Calculated properties

Compound & System & Method & Remark & Minimum Co-Al distance from the solute [Å] & Bader charge of the Co solute [e] & Hirshfeld magnetic moment of the Co solute [μ_B] & Voronoi cell volume of the Co solute [Å³] \\
\hline
substitutional Co on Sc sites at the Al$_{3}$Sc(111)/O-terminated α-quartz SiO$_{2}$(0001) coincidence interface & most stable site, one solute atom per 0.87 nm², matched at 3:4 surface cells, rotated by 30°, SiO2 strained by 1.7% and 1.7% & DFT (r2SCAN) & an idealized interface, with no sites tried inside the SiO2; the partner has distorted; a lower structure may exist & 2.28 & -4.31 & 0.00 & 12.6 \\